AlN (P63mc) with Sn on 6.25% of the Al sites (3.0×10²¹ cm⁻³), periodic array of neutral dopants, at the undoped r2SCAN lattice, no spin-orbit coupling | HSE06 on r2SCAN geometries (remark: not checked against measurements) | mean energy of the majority-spin Sn p level in the conduction band (above the valence band edge) 6.05 eV | bottom of the majority-spin Sn p level in the conduction band (above the valence band edge) 5.66 eV | top of the majority-spin Sn p level in the conduction band (above the valence band edge) 6.26 eV | filling of the majority-spin Sn p level in the conduction band 0.0 % | share on Sn of the majority-spin Sn p level in the conduction band 32 %